DFT results

At the RPBE//r2SCAN+rVV10 level, the etch step CH3Cl(g) → CH3 (on 1 Ir) + Cl (on 1 Ir) (CH3Cl breaking its C-Cl bond) on clean IrO₂(110) (1.20 nm² cell) (remark: not checked against measurements; its electronic state is in doubt) shows an activation barrier (from the adsorbed state) of 1.15 eV, a transition-state energy (relative to the separated reactants) of 0.57 eV and a reverse barrier of 2.03 eV.
According to r2SCAN, an H atom (of a hydroxyl; nearest O at 0.971 and 2.10 Å; its O has Zn at 2.00 Å (which has 4 O), In at 2.21 Å (5 O), In at 2.27 Å (6 O)) at interstitial H (charge +1; as a hydroxyl; nearest metals Zn at 2.2 Å, Ga at 2.5 Å, In at 2.6 Å, In at 2.9 Å and In at 2.9 Å) in amorphous 3:1:2 indium-gallium-zinc oxide (remark: such values missed their lab check, which had only other elements; a learned potential made the glass) has a quadrupole coupling C_Q of ²H of 0.279 MHz and a field-gradient asymmetry η of 0.03.
At the r2SCAN level, an additional rhodium atom in the amorphous Ru₇₀Ta₃₀ matrix (relaxed from the largest voids, mean over sites) (remark: not checked against measurements; a learned potential made the glass; other atoms move most in some hops) shows a solution energy at the easiest hop's saddle (against bulk Rh) of 1.53 eV.
According to rev-vdW-DF2, an antiparallel bilayer of H-MoTe2 in AbA CbC stacking (sites lettered from the bottom, anions in capitals) (remark: not checked against measurements) has a valence band maximum relative to the vacuum above of -5.088 eV and a conduction band minimum relative to the vacuum above of -4.020 eV.
According to ωB97M-V//ωB97X-D3(BJ), gaseous FeI(CO)3⁻ (anion of: tricarbonyliodoiron) (remark: a ground state's spin is unsure) has a ground-state spin multiplicity of 3.
According to rev-vdW-DF2, the reaction cyclo[CCCH2CH2CCCH2CH]* → cyclo[CCCH2CHCCCHCH2]* + H* on Rh(211) has a C-H distance in the transition state (breaking bond) of 1.58 Å, a magnitude of the transition state's imaginary frequency (rigid slab) of 852 cm-1, a net Bader charge on the adsorbate in the transition state of -0.65 e and a zero-point correction to the forward barrier of -0.16 eV.
At the HSE06 ΔSCF on r2SCAN+rVV10 geometries level, a surface N atom (bonded to 2 H and Al, and to Al of the adsorbate; donating 2 H bonds to N; level with the adsorbate-free surface's top heavy atom) beside the adsorbed product of the step N-H* + AlMe2Cl → N-AlMeCl* + CH4 on AlN(10-10), with one NH2 on each top Al and one H on each top N (coverage 1.08 per nm²) (remark: its lab check passed, but had no case like this; the product may have lower forms) shows a core-level N 1s binding energy (from the vacuum level of the adsorbate-free surface, calibrated to one measured line) of 402.81 eV and a core-level N 1s binding-energy shift (relative to the substrate's own line) of 1.87 eV.
According to transition-state theory on ωB97M-V//r2SCAN+rVV10, the reaction O-Mg(C5H5)* + H2O → O-Mg(OH)* + CpH (co-reactant's ligand exchange; following O-H* + MgCp2 → O-Mg(C5H5)* + CpH; the grafted Mg is bonded to one O and two OH of the surface) on hydroxylated MgO(111) with 13.1 bridging OH groups nm⁻² (0.91 nm² cell) (remark: r2SCAN+rVV10 missed its lab check on barriers; a lower path may exist; the products lie above the transition state) has a log10 of the rate of crossing the barrier in s⁻¹ (from the gas at 1 Torr, per free site, 100 °C) of -2.8, a log10 of the rate of crossing the barrier in s⁻¹ (from the gas at 1 Torr, per free site, 200 °C) of -1.7, a log10 of the rate of crossing the barrier in s⁻¹ (from the gas at 1 Torr, per free site, 300 °C) of -0.9, a log10 of the rate of crossing the barrier in s⁻¹ (from the gas at 1 Torr, per free site, 400 °C) of -0.4, a log10 of the rate constant of crossing the barrier in s⁻¹ (from the adsorbed state, 100 °C) of -0.5 and a log10 of the rate constant of crossing the barrier in s⁻¹ (from the adsorbed state, 200 °C) of 2.4.
At the optB88-vdW on rev-vdW-DF2 geometries level, an ordered monolayer of the thiol C10H5F17S (R-SH → RS* + ½ H2, R = 1H,1H,2H,2H-perfluorodecyl) on (111) face of bare copper (2.6 molecules per nm², 1 per cell) (remark: not checked against measurements; noisy by about 0.05 eV) shows a work function of the uncoated surface of 5.09 eV.
According to r2SCAN, magnesium at the coincidence-lattice interface of copper (111) with the tantalum-terminated (0001) face of WC-type TaN (one solute atom per 0.66 nm², matched at 4:3 surface cells, rotated by 30°, TaN strained by -0.6% and -0.6%) (remark: this method missed its lab check; an idealized interface, with no sites tried inside the TaN; the host has moments that may be an artifact; the conductor would break within itself first) has a Rice-Wang change in the work of separation per solute atom (negative if embrittling) (solute on the Cu fracture surface) of -0.56 eV and a change in the work of separation per area (solute on the Cu fracture surface) of -0.14 J/m².
According to r2SCAN+rVV10, the reaction AlMe3 → AlMe2* + Me* (AlMe3 = trimethylaluminium) at a full inhibitor layer of aniline (bound by aniline → C6H6N* + ½ H2; 1.9 per nm²), less one molecule per cell, on bare ruthenium(0001) (1.57 nm² cell) (remark: not checked against measurements; other bonds change too) has a transition-state energy (relative to the separated reactants) of -2.63 eV and a reaction energy (from the separated reactants to the adsorbed products) of -2.90 eV.
At the HSE06 level, Cl on O's site next to interstitial O in monoclinic ZrO2 (P21/c) (in its lowest form at each charge) (remark: not checked against measurements) shows a transition level above valence band (+1/-1) of 2.14 eV, a pressure coefficient of the transition level's height above the valence band (+1/-1) of 2 meV/GPa and a pressure coefficient of the transition level's depth below the conduction band (+1/-1) of -5 meV/GPa.